Calculated properties

## zinc-blende SiGe (F-43m), Co on Si's site, an ordered alloy, charge 0, spin 1/2, about C3v symmetry, nucleus: Si with 4 Ge at 2.40 to 2.41 Å, 3.89 Å from the atom with the most spin, mean of 6 alike
r²SCAN on HSE06 geometries results
remark: may be spin-contaminated; the isotropic part lacks core polarization
Fermi-contact hyperfine coupling a for silicon-29: 2.62 MHz
anisotropic ²⁹Si hyperfine constant b (A∥ = a + 2b): 2.00 MHz